{"compound": "Cs2NaMoF6", "space_group": "Fm-3m", "method": "r2SCAN+U, at 300 K with vibrations", "volume at 300 K with vibrations by r2SCAN+U [Å³ per atom]": 17.83}
{"compound": "NiMo2O7 (nickel molybdenum oxide)", "space_group": "R-3", "method": "r2SCAN+U, at 300 K with vibrations", "volume at 300 K with vibrations by r2SCAN+U [Å³ per atom]": 18.25}